{"formula": "Al2FeO4", "sg": "I4_1/amd", "xc": "r2SCAN+U", "density ρ [g cm⁻³]": 4.26, "energy above the lowest-energy combination of other phases [meV/atom]": -8, "expt.": "Al2FeO4 (spinel, Fd-3m): density = 4.26 g/cm³ (calculated from cell)"}
{"formula": "ZnWMoN4", "sg": "R3m", "xc": "r2SCAN", "mean atomic volume [A^3/atom]": 9.7}
{"formula": "Be3Sn2P4Se", "sg": "I-4m2", "xc": "r2SCAN", "density ρ [g cm⁻³]": 3.98, "energy above the lowest-energy combination of other phases [meV/atom]": 23, "crystal binding energy relative to isolated atoms [eV per atom]": 3.80}
{"formula": "ordered Hf0.5Zr0.5N", "sg": "P4/mmm", "case": "spin-orbit: if heavy", "xc": "Ziman's formula (on r2SCAN's electron-phonon coupling, with PBEsol's spin-orbit correction)", "temperature coefficient of the phonon-limited resistivity at room temperature (r2SCAN, with any spin-orbit correction) [% per K]": 0.411}